{"compound": "amorphous 1:3:6 indium-gallium-zinc oxide", "system": "Zn atom (bonded to 4 O; 3.95 Å from the defect) at interstitial H (charge -1; as a hydroxyl; nearest metals Zn at 2.6 Å, Zn at 2.6 Å, Zn at 2.6 Å, Ga at 2.6 Å and Zn at 2.8 Å)", "method": "HSE06 on r2SCAN geometries", "remark": "such values missed their lab check; a learned potential made the glass; it may ionize in a larger cell; metals trap two of the electrons, and in HSE06 such forms are almost never as stable as charge +1; includes a lasting rearrangement of the glass", "C_Q(⁶⁷Zn) [MHz]": -27.0}
{"compound": "amorphous In-Zn-O with In:Zn = 1:3", "system": "Zn atom (bonded to 4 O; 2.43 Å from the defect) at an O vacancy (charge +2; the missing O was bonded to 1 In and 3 Zn; nearest metals Zn at 2.2 Å, Zn at 2.4 Å, Zn at 2.4 Å, In at 2.6 Å and Zn at 3.1 Å)", "method": "HSE06 on r2SCAN geometries", "remark": "such values missed their lab check; a learned potential made the glass", "C_Q(⁶⁷Zn) [MHz]": 45.1}
{"compound": "amorphous Ga-Zn oxide (Ga:Zn = 1:1)", "system": "Zn atom (bonded to 4 O; 3.91 Å from the defect) at an O vacancy holding one H (charge +1; as H on metal; the missing O was bonded to 2 Ga and 1 Zn; nearest metals Ga at 1.8 Å, Zn at 2.0 Å, Ga at 2.8 Å, Ga at 3.5 Å and Ga at 3.6 Å)", "method": "HSE06 on r2SCAN geometries", "remark": "such values missed their lab check; a learned potential made the glass; the sign means little, as η is near 1", "C_Q(⁶⁷Zn) [MHz]": -16.8}
{"compound": "amorphous Ga-Zn oxide (Ga:Zn = 1:2)", "system": "Zn atom (bonded to 5 O; to 4 O without the defect; 3.55 Å from the defect) at an O vacancy (charge +2; the missing O was bonded to 2 Ga and 2 Zn; nearest metals Zn at 2.1 Å, Ga at 2.2 Å, Ga at 2.5 Å, Zn at 2.6 Å and Zn at 3.1 Å)", "method": "r²SCAN", "remark": "such values missed their lab check; a learned potential made the glass; includes a lasting rearrangement of the glass", "C_Q(⁶⁷Zn) [MHz]": 23.7, "EFG asymmetry parameter η": 0.76}
{"compound": "amorphous 1:4:1 indium-gallium-zinc oxide", "system": "Zn atom (bonded to 5 O; 2.64 Å from the defect) at interstitial H (charge +1; as a hydroxyl; nearest metals Ga at 2.3 Å, Ga at 2.4 Å, Zn at 2.5 Å, Zn at 2.6 Å and Ga at 3.1 Å)", "method": "r²SCAN", "remark": "such values missed their lab check; a learned potential made the glass", "C_Q(⁶⁷Zn) [MHz]": 9.9, "EFG asymmetry parameter η": 0.09}
{"compound": "amorphous In-Zn-O with In:Zn = 2:1", "system": "Zn atom (bonded to 4 O; 3.94 Å from the defect) at an O vacancy holding one H (charge +1; as H on metal; the missing O was bonded to 2 In and 1 Zn; nearest metals Zn at 1.8 Å, In at 2.1 Å, In at 2.6 Å, In at 3.7 Å and Zn at 3.8 Å)", "method": "LAK on r2SCAN geometries", "remark": "such values missed their lab check; a learned potential made the glass; includes a lasting rearrangement of the glass", "C_Q(⁶⁷Zn) [MHz]": 34.0}
{"compound": "amorphous 5:1:6 indium-gallium-zinc oxide", "system": "Zn atom (bonded to 4 O; 3.48 Å from the defect) at interstitial H (charge -1; as H on metal; nearest metals In at 1.8 Å, Ga at 2.2 Å, Zn at 2.6 Å, Zn at 2.7 Å and Ga at 2.9 Å)", "method": "HSE06 on r2SCAN geometries", "remark": "such values missed their lab check; a learned potential made the glass; usually not the lowest form at this charge; the sign means little, as η is near 1", "C_Q(⁶⁷Zn) [MHz]": 27.6}
{"compound": "amorphous In-Zn oxide (In:Zn = 1:5)", "system": "Zn atom (bonded to 4 O; to 5 O without the defect; 2.26 Å from the defect) at an O vacancy (charge +2; the missing O was bonded to 4 Zn; nearest metals Zn at 1.9 Å, Zn at 1.9 Å, Zn at 2.1 Å, Zn at 2.3 Å and Zn at 3.4 Å)", "method": "HSE06 on r2SCAN geometries", "remark": "such values missed their lab check; a learned potential made the glass; includes a lasting rearrangement of the glass", "C_Q(⁶⁷Zn) [MHz]": 37.4}
{"compound": "amorphous 2:1:2 indium-gallium-zinc oxide", "system": "Zn atom (bonded to 4 O; 2.28 Å from the defect) at interstitial H (charge +1; as a hydroxyl; nearest metals Zn at 2.3 Å, Ga at 2.5 Å, Zn at 2.5 Å, In at 2.7 Å and Ga at 2.9 Å)", "method": "HSE06 on r2SCAN geometries", "remark": "such values missed their lab check; a learned potential made the glass", "C_Q(⁶⁷Zn) [MHz]": 25.2}
{"compound": "amorphous Ga-Zn-O with Ga:Zn = 1:5", "system": "Zn atom (bonded to 5 O at 2.01 to 2.11 Å), defect-free, melt-quenched sample 3", "method": "r2SCAN with semicore states", "remark": "such values missed their lab check; a learned potential made the glass", "C_Q(⁶⁷Zn) [MHz]": 14.3}
{"compound": "amorphous Ga-Zn oxide (Ga:Zn = 2:1)", "system": "Zn atom (bonded to 3 O; to 4 O without the defect; 2.48 Å from the defect) at an O vacancy with one H 3.0 Å away (charge -1; as H on metal; the missing O was bonded to 2 Ga and 2 Zn; the metals nearest to the vacant site are Ga at 1.1 Å, Ga at 1.7 Å, Zn at 2.5 Å, Ga at 3.2 Å and Zn at 3.4 Å)", "method": "LAK on r2SCAN geometries", "remark": "such values missed their lab check; a learned potential made the glass; metals trap two of the electrons; includes a lasting rearrangement of the glass", "C_Q(⁶⁷Zn) [MHz]": 43.6}
{"compound": "amorphous 2:1:3 indium-gallium-zinc oxide", "system": "Zn atom (bonded to 4 O; to 5 O without the defect; 3.71 Å from the defect) at an O vacancy with one H 3.7 Å away (charge +1; as H on metal; the missing O was bonded to 3 In and 2 Zn; the metals nearest to the vacant site are Zn at 2.2 Å, In at 2.2 Å, In at 2.3 Å, In at 2.5 Å and Zn at 2.5 Å)", "method": "HSE06 on r2SCAN geometries", "remark": "such values missed their lab check; a learned potential made the glass; the sign means little, as η is near 1", "C_Q(⁶⁷Zn) [MHz]": -36.1}
{"compound": "amorphous In-Zn-O with In:Zn = 1:2", "system": "Zn atom (bonded to 4 O at 1.91 to 2.03 Å), defect-free, melt-quenched sample 5", "method": "r2SCAN with semicore states", "remark": "such values missed their lab check; a learned potential made the glass", "C_Q(⁶⁷Zn) [MHz]": -18.6}
{"compound": "amorphous In-Zn-O with In:Zn = 1:1", "system": "Zn atom (bonded to 4 O; 2.31 Å from the defect) at interstitial H (charge +1; as a hydroxyl; nearest metals Zn at 2.3 Å, Zn at 2.3 Å, Zn at 2.6 Å, Zn at 2.9 Å and In at 3.0 Å)", "method": "LAK on r2SCAN geometries", "remark": "such values missed their lab check; a learned potential made the glass", "C_Q(⁶⁷Zn) [MHz]": -20.6}
{"compound": "amorphous Ga-Zn-O with Ga:Zn = 5:1", "system": "Zn atom (bonded to 5 O at 2.02 to 2.16 Å), defect-free, melt-quenched sample 8", "method": "r2SCAN with semicore states", "remark": "such values missed their lab check; a learned potential made the glass", "C_Q(⁶⁷Zn) [MHz]": 12.2}
{"compound": "amorphous 1:3:2 indium-gallium-zinc oxide", "system": "Zn atom (bonded to 4 O; 2.42 Å from the defect) at interstitial H (charge -1; as a hydroxyl; nearest metals Zn at 2.3 Å, Zn at 2.4 Å, Ga at 2.6 Å, In at 2.6 Å and In at 3.0 Å)", "method": "HSE06 on r2SCAN geometries", "remark": "such values missed their lab check; a learned potential made the glass; metals trap two of the electrons, and in HSE06 such forms are almost never as stable as charge +1", "C_Q(⁶⁷Zn) [MHz]": -34.7}
{"compound": "amorphous 1:2:1 indium-gallium-zinc oxide", "system": "Zn atom (bonded to 4 O; to 5 O without the defect; 2.86 Å from the defect) at interstitial H (charge -1; as H on metal; nearest metals Ga at 1.6 Å, In at 2.1 Å, Zn at 2.9 Å, Zn at 3.4 Å and Zn at 3.4 Å)", "method": "r²SCAN", "remark": "such values missed their lab check; a learned potential made the glass; usually not the lowest form at this charge; includes a lasting rearrangement of the glass", "C_Q(⁶⁷Zn) [MHz]": -14.1, "EFG asymmetry parameter η": 0.40}
{"compound": "amorphous In-Zn-O with In:Zn = 5:1", "system": "Zn atom (neighbours O at 1.96 and 1.97 Å; H at 1.64 Å; nearest metal Zn at 2.73 Å; 1.47 Å from the defect) at an O vacancy with one H 2.3 Å away (charge -1; as H on metal; the missing O was bonded to 1 In and 2 Zn; the metals nearest to the vacant site are Zn at 1.5 Å, Zn at 1.6 Å, In at 1.8 Å, In at 3.0 Å and In at 3.7 Å)", "method": "LAK on r2SCAN geometries", "remark": "such values missed their lab check; a learned potential made the glass; it may ionize in a larger cell; metals trap two of the electrons, and in HSE06 such forms are almost never as stable as charge +1", "C_Q(⁶⁷Zn) [MHz]": 7.9, "EFG asymmetry parameter η": 0.85}
{"compound": "low-density amorphous InGaZnO4 (5.53 g/cm³)", "system": "Zn atom (bonded to 4 O; 3.98 Å from the defect) (the higher in coupling of 2 such) at an O vacancy holding one H (charge -1; as H on metal; the missing O was bonded to 1 Ga and 2 Zn; nearest metals Zn at 1.2 Å, Zn at 1.8 Å, Ga at 1.9 Å, Zn at 3.3 Å and Ga at 3.8 Å)", "method": "LAK on r2SCAN geometries", "remark": "such values missed their lab check; a learned potential made the glass; it may ionize in a larger cell; metals trap two of the electrons, and in HSE06 such forms are almost never as stable as charge +1", "C_Q(⁶⁷Zn) [MHz]": 26.4}
{"compound": "amorphous 1:1:4 indium-gallium-zinc oxide", "system": "Zn atom (with a share of the trapped electrons; neighbours O at 2.01, 2.02 and 2.03 Å; nearest metal Zn at 2.59 Å; 4.01 Å from the defect) at interstitial H (charge -1; as a hydroxyl; nearest metals Zn at 2.3 Å, Zn at 2.5 Å, Zn at 2.5 Å, Zn at 2.6 Å and Ga at 2.9 Å)", "method": "r²SCAN", "remark": "such values missed their lab check; a learned potential made the glass; it may ionize in a larger cell; metals trap two of the electrons, and in HSE06 such forms are almost never as stable as charge +1; includes a lasting rearrangement of the glass; the sign means little, as η is near 1", "C_Q(⁶⁷Zn) [MHz]": 13.5, "EFG asymmetry parameter η": 0.99}